DFT results

PET-OMat-S (machine-learned potential) predicts that ThSi [P6₃/mmc, no. 194] (+3% [0001] uniaxial strain, lateral dimensions fixed) (remark: without LO-TO splitting) has an ω_max(Γ) of 254 cm⁻¹.
LDA predicts that GeSiCSn [R3m, no. 160] has a mean atomic volume of 18 Å3/atom.
GFN1-xTB (tight binding) gives GaP [F-43m] (on the lattice of InP) a bulk elastic modulus of 30 GPa. In experiments on unstrained GaP (zincblende, F-43m), the bulk modulus is 88.7 GPa.
GGA-PBEsol gives KMgP [P4/nmm, no. 129] (under biaxial strain of -4.5% in the (110) plane, other dimensions fixed) an εs of 10.
GGA-PBE predicts that TiRu2Al [P4/mmm] (+2% uniaxial strain along [001]) has a density of electronic states g(E) within roughly 0.2 eV on either side of the Fermi level of 0.635 states/eV per atom, a mean carrier speed at the Fermi energy of 3.793 10⁵ m/s, a ΔE vs. the undeformed cell of 4.998 meV/atom and a uniaxial stress (+ tensile, − compressive) of 5.582 GPa.
WC predicts that TlNdTe₂ [R-3m, no. 166] (lattice fixed to that of CsNdTe₂) has a magnetization M of 0.8 Bohr magnetons per atom.
SevenNet-l3i5 (machine-learned potential) gives SnGeO4 [P-421m] a bulk elastic modulus of 184 GPa.
r²SCAN gives CsSnBrI₂ perovskite [P4/mmm, no. 123] (+1.5% equibiaxial strain in (001)) (remark: doubtful) a ΔE vs. the undeformed cell of 2.683 meV/atom.
EAM (force field) predicts that Co₃PdPt₂ [P3m1, no. 156] has a bulk elastic modulus of 211 GPa.
MACE-MPA-0 (machine-learned potential) predicts that TiVO₄ [Cm, no. 8] (uniaxial strain ∥ [010]: +2%) has a mean atomic volume of 12 Å3/atom.
optB86b-vdW gives ScPb₂NbO₆ [P4/mmm, no. 123] (remark: doubtful) a conduction-band effective mass of 0.43 m_0.
MACE-MPA-0 (machine-learned potential) gives La2RuNiO6 [P4/mmm] a lowest zone-center optical phonon frequency (negative if imaginary) of -78.17 cm⁻¹.
PET-OMat-S (machine-learned potential) predicts that GeSb₂S₄ [I-4m2, no. 119] has a lowest zone-center optical phonon frequency (negative if imaginary) of -168.7 cm⁻¹.
rSCAN predicts that ordered PbHf₀.₅Ti₀.₅O₃ [P4/mmm, no. 123] has a theoretical bandgap of 2.0 eV.
GGA-PBEsol gives SnSi2O6 [C2] (+1.5% biaxial strain in the (001) plane) a mean atomic volume of 14 Å3/atom.
SevenNet-l3i5 (machine-learned potential) predicts that Zn3Sc2O6 [R3m] has a bulk elastic modulus of 141 GPa.